DFT results

When monoclinic Mn-Au-Cd compound MnAu₆Cd [C2/m] is calculated with MS1, the density of states within about 0.2 eV of the Fermi level is 0.342 states/eV per atom, the spin polarisation near the Fermi level is -16.34 % and the largest spin moment on one atom is 4.224 μB.
When monoclinic Ca₃CoC₄ (calcium cobalt carbide) [C2/m] is calculated with optB86b-vdW, the density of states within about 0.2 eV of the Fermi level is 0.316 states/eV per atom.